First-principles data

1. IrNiCuAl (F-43m), (110) surface, 8.2 Å film: hybrid DFT (HSE06) calculated band gap 0.00 eV
2. hexagonal Sc₂As (P-62m), (10-10) surface, 6.3 Å film: hybrid DFT (HSE06) calculated band gap 0.00 eV